First-principles data

NiAs-type SnCu, vanadium incorporated on the Sn sublattice, substituted fraction x = 1/16 | mBEEF (remark: doubtful: it includes the strain energy of another functional's geometry) | substitution energy 1.23 eV
Zr3Ta3Al2C4 (P3m1), Sn incorporated on the Al sublattice (Sn_Al) (next to 6 Al, 3 Ta and 3 Zr), substituted fraction x = 1/6 | hybrid DFT (HSE06) | substitution energy -0.18 eV
WSi (P4/nmm), Ge incorporated on the Si sublattice (Ge_Si), substituted fraction x = 1/16 | DFT-PBEsol | substitution energy 0.77 eV
ThRh4B4 (P42/nmc), Gd incorporated on the Th sublattice (Gd_Th), substituted fraction x = 1/4 | DFT (r2SCAN) | substitution energy 0.15 eV
Ir2Pt (I4/mmm), Pd substituting for Pt, 1 in 9 | hybrid DFT (HSE06) (remark: doubtful: it includes the strain energy of another functional's geometry) | substitution energy 0.17 eV
Zr2BiAs (P63/mmc), Sb substituting for Bi, 1 in 8 | r²SCAN+SOC (remark: doubtful: it includes the strain energy of another functional's geometry) | substitution energy -0.73 eV
Cu2SiS3 (Cmc21), In incorporated on the Si sublattice (In_Si), substituted fraction x = 1/6 | SevenNet-l3i5+D3(BJ) (machine-learned potential) | substitution energy 0.63 eV
WAl5 (P6322), Lu incorporated on the W sublattice (Lu_W), substituted fraction x = 1/8 | MACE-MPA-0 (machine-learned potential) | substitution energy 0.56 eV
ordered HfS1.25Se0.75 (P3m1), Nb incorporated on the Hf sublattice (Nb_Hf) (site 2 of 4), substituted fraction x = 1/12 | rVV10 | substitution energy 2.02 eV
Ta2N (P-31m), Sb substituting for Ta, 1 in 18 | DFT-PBEsol | substitution energy 4.14 eV
LaAg2Al3 (P6/mmm), Y incorporated on the La sublattice (Y_La), substituted fraction x = 1/9 | DFT-PBEsol | substitution energy 0.29 eV
La4NS3Cl3 (P63mc), P incorporated on the N sublattice (P_N), substituted fraction x = 1/4 | DFT-PBEsol | substitution energy 3.19 eV
rock-salt YN (Fm-3m), Ir incorporated on the Y sublattice (Ir_Y), substituted fraction x = 1/16 | r²SCAN+rVV10 | substitution energy 5.90 eV
LaRu2In2B (P4/mmm), P incorporated on the B sublattice (P_B), substituted fraction x = 1/4 | DFT (LDA) (remark: doubtful: it includes the strain energy of another functional's geometry) | substitution energy -0.82 eV
CaCdI4 (C2/m), Br incorporated on the I sublattice (Br_I) (next to 1 Ca and 2 Cd), substituted fraction x = 1/24 | DFT (LDA) (remark: doubtful: it includes the strain energy of another functional's geometry) | substitution energy -0.37 eV
NbIrCuAl (F-43m), Sn substituting for Al, 1 in 8 | DFT (LDA) (remark: doubtful: it includes the strain energy of another functional's geometry) | substitution energy 1.37 eV
Zr2Pd9Zn (P4/mmm), Sc substituting for Zr, 1 in 4 | r²SCAN+SOC (remark: doubtful: it includes the strain energy of another functional's geometry) | substitution energy 0.04 eV
Ta2AlC MAX phase, Ni incorporated on the Al sublattice (Ni_Al), substituted fraction x = 1/8 | SevenNet-l3i5 (machine-learned potential) | substitution energy 1.26 eV
HfIrCu4 (F-43m), Sc incorporated on the Hf sublattice (Sc_Hf), substituted fraction x = 1/4 | hybrid DFT (HSE06) (remark: doubtful: it includes the strain energy of another functional's geometry) | substitution energy 0.21 eV
Ir2Si (Pnma), Sn incorporated on the Si sublattice (Sn_Si), substituted fraction x = 1/8 | PET-OMAD-S (machine-learned potential) | substitution energy 2.19 eV
RhZnSn (F-43m), Al incorporated on the Zn sublattice (Al_Zn), substituted fraction x = 1/8 | r²SCAN+rVV10 | substitution energy -0.71 eV
D019 Ti3Sn (P63/mmc), Na incorporated on the Sn sublattice (Na_Sn), substituted fraction x = 1/6 | vdW-DF-C09 (remark: doubtful: it includes the strain energy of another functional's geometry) | substitution energy 4.05 eV
AuSnSbTe3 (P21/m), Bi incorporated on the Te sublattice (Bi_Te) (next to 3 Au, 1 Sb and 2 Sn), substituted fraction x = 1/12 | MACE-MPA-0 (machine-learned potential) | substitution energy 0.27 eV
SrH12O6Cl2 (P321), Se incorporated on the Cl sublattice (Se_Cl), substituted fraction x = 1/4 | DFT (r2SCAN) | substitution energy 3.08 eV